Simulation summary

| formula | case | method | remark | result |
|---|---|---|---|---|
| gaseous AsHF2⁻ | doublet, anion of: difluoroarsine | ωB97X-D3(BJ) | - | net Hirshfeld charge on the As atom -0.07 e; net Hirshfeld charge on the H atom -0.07 e; Hirshfeld partial charge on each fluorine atom -0.43 e; As Hirshfeld spin population 0.85; H Hirshfeld spin population 0.03; Hirshfeld spin population ρ_spin of each F 0.06 |
| gaseous As(O)H2⁺ | singlet, cation of: dihydridooxoarsenic | ωB97X-D3(BJ) | - | net Hirshfeld charge on the As atom 0.89 e; net Hirshfeld charge on the O atom -0.16 e; Hirshfeld partial charge on each hydrogen atom 0.14 e |
| gaseous AsCl2(NCO) | name: dichloro(isocyanato)arsine | ωB97X-D3(BJ) | - | net Hirshfeld charge on the As atom 0.43 e; Hirshfeld partial charge on each chlorine atom -0.12 e; Hirshfeld charge on the isocyanato ligand -0.18 e |
| gaseous AsCl3⁻ | doublet, anion of: arsenic trichloride | ωB97X-D3(BJ) | - | net Hirshfeld charge on the As atom 0.15 e; lowest Cl Hirshfeld atomic charge -0.47 e; most positive Cl net atomic charge by Hirshfeld partitioning -0.22 e; As Hirshfeld spin population 0.80; minimum Hirshfeld atomic spin population ρs(Cl) 0.06; highest Hirshfeld spin population among the chlorine atoms 0.09 |
| gaseous AsHCl2⁻ | doublet, anion of: dichloroarsine | ωB97X-D3(BJ) | - | net Hirshfeld charge on the As atom 0.02 e; net Hirshfeld charge on the H atom -0.04 e; Hirshfeld partial charge on each chlorine atom -0.49 e; As Hirshfeld spin population 0.85; H Hirshfeld spin population 0.02; Hirshfeld spin population ρ_spin of each Cl 0.06 |
| gaseous As(OEt) | name: ethoxoarsenic | ωB97X-D3(BJ) | - | net Hirshfeld charge on the As atom 0.13 e; Hirshfeld group charge q(OEt) -0.13 e; As Hirshfeld spin population 1.77; net Hirshfeld spin of the OC2H5 fragment 0.23 |
| gaseous AsBr2⁻ | singlet, anion of: arsenic dibromide | ωB97X-D3(BJ) | a ground state's spin is unsure | net Hirshfeld charge on the As atom -0.32 e; Hirshfeld partial charge on each bromine atom -0.34 e |
| gaseous AsCl2(NHtBu)⁺ | doublet, cation of: (tert-butylamino)dichloroarsine | ωB97X-D3(BJ) | the ion is at best metastable | net Hirshfeld charge on the As atom 0.48 e; lowest Cl Hirshfeld atomic charge -0.03 e; most positive Cl net atomic charge by Hirshfeld partitioning -0.02 e; Hirshfeld charge on the tert-butylamido ligand 0.57 e; As Hirshfeld spin population 0.03; minimum Hirshfeld atomic spin population ρs(Cl) 0.00 |
| gaseous AsH2(SH) | name: (sulfanyl)arsine | ωB97X-D3(BJ) | - | net Hirshfeld charge on the As atom 0.12 e; Hirshfeld charge per terminal H on the central As atom -0.01 e; Hirshfeld charge of the sulfanyl group -0.09 e |
| gaseous AsHBr2 | name: dibromoarsine | ωB97X-D3(BJ) | - | net Hirshfeld charge on the As atom 0.24 e; net Hirshfeld charge on the H atom 0.00 e; Hirshfeld partial charge on each bromine atom -0.12 e |
| gaseous As(NCO)3 | name: tris(isocyanato)arsine | ωB97X-D3(BJ) | - | net Hirshfeld charge on the As atom 0.54 e; Hirshfeld charge on each isocyanato ligand -0.18 e |
| gaseous AsHEt⁻ | singlet, anion of: ethylhydridoarsenic | ωB97X-D3(BJ) | - | net Hirshfeld charge on the As atom -0.58 e; Hirshfeld partial charge on the terminal hydrogen bound to the central arsenic -0.10 e; charge on the ethyl moiety from Hirshfeld population analysis -0.32 e |